Calculated properties

With RPBE on r2SCAN geometries, we obtain for vacancy-mediated migration of Ni in tantalum(III) nitride (TaN) (space group No. 189) (substitutional on the Ta site, paired with V_Ta) (remark: not checked against measurements; activation energies built on it missed their lab check) a migration barrier E_m (∥ [001]) of 2.99 eV, an upper estimate of the hopping barrier for two-dimensional migration within the (001) plane of 3.55 eV, an upper bound on the migration barrier for three-dimensional diffusion of 3.79 eV and a maximum saddle-point energy of the dopant-moving jumps, with the lowest dopant–vacancy pair as zero of 0.96 eV. With RPBE on r2SCAN geometries, we obtain for Sb migration by the vacancy mechanism in ZrC (space group Fm-3m) (on C's site, paired with a vacancy of C) (remark: not checked against measurements; activation energies built on it missed their lab check) an activation energy for migration in three dimensions of 3.14 eV and a maximum saddle-point energy of the dopant-moving jumps, with the lowest dopant–vacancy pair as zero of 2.77 eV. With optB86b-vdW on r2SCAN geometries, we obtain for interstitial Pt diffusion in vanadium aluminium carbide (V2AlC) (space group No. 194) (remark: not checked against measurements) a migration energy in the (001) plane of 0.28 eV, an upper bound on the migration barrier for three-dimensional diffusion of 9.59 eV and a highest saddle-point energy along the Pt diffusion path relative to bulk Pt of 1.92 eV. Calculations on vacancy-mediated migration of Ti in molybdenum hemicarbide (Mo2C) (space group No. 60) (substituting for Mo, with an Mo vacancy partner, cell setting a < c < b) with RPBE on r2SCAN geometries (remark: not checked against measurements; activation energies built on it missed their lab check) yield a migration barrier E_m (∥ [100]) of 2.60 eV, an upper estimate of the hopping barrier for two-dimensional migration within the (010) plane of 2.68 eV, an upper bound on the migration barrier for three-dimensional diffusion of 2.76 eV and a maximum saddle-point energy of the dopant-moving jumps, with the lowest dopant–vacancy pair as zero of 2.57 eV.